{"formula": "solid Fe(C17H23)2 (C17H23 has SMILES CC(C)(C)c1c[c-](C(C)(C)C)c2ccccc12)", "case": "molecular solid, P21/c, 4 f.u. per primitive cell", "xc": "rev-vdW-DF2", "remark": "this method missed its lab check on differences between like compounds; this functional's sublimation energies depend on the pseudopotentials", "E_sub (no ZPE or thermal corrections) [kJ mol⁻¹]": 149.7, "sublimation enthalpy at 298 K from the static energy with a −2RT correction [kJ mol⁻¹]": 144.8, "cohesive energy of the crystal relative to unrelaxed molecules [kJ mol⁻¹]": 156.4, "energy of the gas-phase optimised molecule relative to the isolated molecule in its crystal conformation [kJ mol⁻¹]": -6.6}
{"formula": "sublimation Ga3(CH2SiMe3)6(N3)3(s) → Ga3(CH2SiMe3)6(N3)3(g) (CH2SiMe3 has SMILES C[Si](C)(C)[CH2-])", "case": "molecular solid, P1̄, 2 f.u. per primitive cell", "xc": "r2SCAN+rVV10//rev-vdW-DF2", "remark": "the same calculation in rev-vdW-DF2 missed its lab check on differences between like compounds", "E_sub (no ZPE or thermal corrections) [kJ mol⁻¹]": 176.7, "sublimation enthalpy at 298 K from the static energy with a −2RT correction [kJ mol⁻¹]": 171.8}
{"formula": "sublimation 1/2 In2(C5H10N)2(Me)4(s) → InC7H16N(g) (C5H10N has SMILES [NH-]C1CCCC1)", "case": "molecular crystal, space group P21, hypothetical packing copied from the Al analogue", "xc": "r2SCAN+rVV10//rev-vdW-DF2", "remark": "the same calculation in rev-vdW-DF2 missed its lab check on differences between like compounds; the real compound may be bridged, and far less volatile", "E_sub (no ZPE or thermal corrections) [kJ mol⁻¹]": 178.6, "enthalpy of sublimation at 298 K [kJ mol⁻¹]": 172.1}
{"formula": "solid Er(C2H12B2N)3(thf) (C2H12B2N has SMILES [BH3-][N+]([BH3-])(C)C)", "case": "molecular crystal, space group Pca21, 8 formula units per primitive cell, an ordered model of a disordered crystal", "xc": "rev-vdW-DF2", "remark": "this method missed its lab check on differences between like compounds; this functional's sublimation energies depend on the pseudopotentials", "E_sub (no ZPE or thermal corrections) [kJ mol⁻¹]": 141.8, "sublimation enthalpy at 298 K from the static energy with a −2RT correction [kJ mol⁻¹]": 136.9, "cohesive energy of the crystal relative to unrelaxed molecules [kJ mol⁻¹]": 147.9, "energy of the gas-phase optimised molecule relative to the isolated molecule in its crystal conformation [kJ mol⁻¹]": -6.0}
{"formula": "the sublimation 1/2 Fe2(hmds)2(NHtBu)2(s) → FeC10H28N2Si2(g)", "case": "molecular crystal, space group P21/c, 2 formula units per primitive cell, an ordered model of a disordered crystal", "xc": "r2SCAN-D4//rev-vdW-DF2", "remark": "the same calculation in rev-vdW-DF2 missed its lab check on differences between like compounds; the crystal's bond lengths may be wrong, to judge by measurements", "E_sub (no ZPE or thermal corrections) [kJ mol⁻¹]": 195.3, "sublimation enthalpy at 298 K from the static energy with a −2RT correction [kJ mol⁻¹]": 190.3}
{"formula": "sublimation Al3(C6H18PSi2)3H6(s) → Al3(C6H18PSi2)3H6(g) (C6H18PSi2 has SMILES C[Si](C)(C)[P-][Si](C)(C)C)", "case": "molecular crystal, space group P63", "xc": "r2SCAN+rVV10//rev-vdW-DF2", "remark": "the same calculation in rev-vdW-DF2 missed its lab check on differences between like compounds", "E_sub (no ZPE or thermal corrections) [kJ mol⁻¹]": 162.5, "enthalpy of sublimation at 298 K [kJ mol⁻¹]": 158.5}
{"formula": "sublimation Al2(tBu)4(CH5N2)2(s) → Al2(tBu)4(CH5N2)2(g) (CH5N2 has SMILES CN[NH-])", "case": "molecular crystal, space group P21/c, Z = 4 in the primitive cell, hypothetical structure based on the Ga analogue", "xc": "r2SCAN-D4//rev-vdW-DF2", "remark": "the same calculation in rev-vdW-DF2 missed its lab check on differences between like compounds", "E_sub (no ZPE or thermal corrections) [kJ mol⁻¹]": 128.0, "sublimation enthalpy at 298 K from the static energy with a −2RT correction [kJ mol⁻¹]": 123.0, "van der Waals (D4) contribution to the static-lattice sublimation energy [kJ mol⁻¹]": 83.8}
{"formula": "solid Cr(tmeda)(BH4)2", "case": "molecular solid, C2/c, 2 f.u. per primitive cell", "xc": "rev-vdW-DF2", "remark": "this method missed its lab check on differences between like compounds; this functional's sublimation energies depend on the pseudopotentials", "E_sub (no ZPE or thermal corrections) [kJ mol⁻¹]": 156.0, "enthalpy of sublimation at 298 K [kJ mol⁻¹]": 149.4, "cohesive energy of the crystal relative to unrelaxed molecules [kJ mol⁻¹]": 166.6, "energy of the gas-phase optimised molecule relative to the isolated molecule in its crystal conformation [kJ mol⁻¹]": -10.6}